DFT results

Formula & Symmetry & Functional & Calculated bandgap [eV] \\
\hline
tetragonal GaZn$_{2}$CuS$_{4}$ & I$\bar{4}$2m, tetragonal & HSE06 hybrid DFT & 2.58 \\